DFT results

amorphous Ta0.78Si0.22O2.39 / r2SCAN+rVV10 (remark: a learned potential made the glass) / ρ 6.436 g/cm3 / elastic modulus 86.2 GPa / mean cation coordination number 5.21 / bond length averaged over all bonds 1.890 Å / E_form -3.00 eV/atom
amorphous Co21Fe63Ta7Zr9 / DFT (r2SCAN) (remark: a learned potential made the glass) / ρ 8.660 g/cm3 / mean coordination number 12.7 / bond length averaged over all bonds 2.663 Å / E_form 0.0507 eV/atom
amorphous B12Fe78W10 / DFT (r2SCAN) (remark: a learned potential made the glass) / ρ 9.087 g/cm3 / mean coordination number 12.2 / bond length averaged over all bonds 2.542 Å / E_form 0.145 eV/atom
amorphous B2O3-SiO2-P2O5 (37.6 mol% B2O3 and 4.3 mol% P2O5, balance SiO2) / r2SCAN+rVV10 (remark: a learned potential made the glass) / ρ 2.055 g/cm3 / elastic modulus 38.4 GPa / mean cation coordination number 3.48 / bond length averaged over all bonds 1.497 Å / E_form -2.71 eV/atom
amorphous TiO2-BaO-ZrO2-Nb2O5 (22.6 mol% BaO, 19.4 mol% ZrO2 and 7.5 mol% Nb2O5, balance TiO2) / r2SCAN+rVV10 (remark: a learned potential made the glass) / ρ 4.732 g/cm3 / elastic modulus 90.1 GPa / mean cation coordination number 6.39 / bond length averaged over all bonds 2.241 Å / E_form -3.36 eV/atom
amorphous Ge27Te56Se17 / r2SCAN+rVV10 (remark: a learned potential made the glass) / ρ 5.108 g/cm3 / elastic modulus 18.5 GPa / mean coordination number 2.58 / bond length averaged over all bonds 2.599 Å / E_form -0.000674 eV/atom
amorphous HfO2-BaO (31 mol% BaO, balance HfO2) / r2SCAN+rVV10 (remark: a learned potential made the glass) / ρ 7.863 g/cm3 / elastic modulus 94.8 GPa / mean cation coordination number 6.55 / bond length averaged over all bonds 2.348 Å / E_form -3.62 eV/atom
amorphous S38.8Sb21Si11Te29.2 / a learned potential / ρ 4.111 g/cm3 / atom density 31.58 atoms/nm³ / mean coordination number 2.629
amorphous SiO2-BaO-B2O3 (31.4 mol% BaO and 4.7 mol% B2O3, balance SiO2) / r2SCAN+rVV10 (remark: a learned potential made the glass) / ρ 3.554 g/cm3 / elastic modulus 52.3 GPa / mean cation coordination number 5.00 / bond length averaged over all bonds 2.152 Å / E_form -3.07 eV/atom
amorphous Fe70P5Si20Zr5 / DFT (r2SCAN) (remark: a learned potential made the glass) / ρ 6.824 g/cm3 / mean coordination number 12.3 / bond length averaged over all bonds 2.598 Å / E_form -0.152 eV/atom
amorphous Al2O3-SiO2 (40 mol% SiO2, balance Al2O3) / a learned potential / ρ 2.747 g/cm3 / atom density 81.54 atoms/nm³ / mean cation coordination number 4.322
amorphous Y2O3-La2O3-HfO2 (29.1 mol% Y2O3 and 28.3 mol% La2O3, balance HfO2) / r2SCAN+rVV10 (remark: a learned potential made the glass) / ρ 6.709 g/cm3 / elastic modulus 106 GPa / mean cation coordination number 6.40 / bond length averaged over all bonds 2.316 Å / E_form -3.78 eV/atom
amorphous As24Ga6Ge6Se64 / a learned potential / ρ 4.242 g/cm3 / atom density 33.15 atoms/nm³ / mean coordination number 2.51
amorphous B14Fe81Si5 / DFT (r2SCAN) (remark: a learned potential made the glass) / ρ 7.260 g/cm3 / mean coordination number 12.2 / bond length averaged over all bonds 2.498 Å / E_form 0.0188 eV/atom
amorphous Si0.84La0.16O1.92 / r2SCAN+rVV10 (remark: a learned potential made the glass) / ρ 2.956 g/cm3 / elastic modulus 63.5 GPa / mean cation coordination number 4.39 / bond length averaged over all bonds 1.828 Å / E_form -3.10 eV/atom
amorphous In0.65Zn0.27Ga0.08O1.365 / r2SCAN+rVV10 (remark: a learned potential made the glass) / ρ 6.507 g/cm3 / elastic modulus 105 GPa / mean cation coordination number 5.18 / bond length averaged over all bonds 2.106 Å / E_form -1.74 eV/atom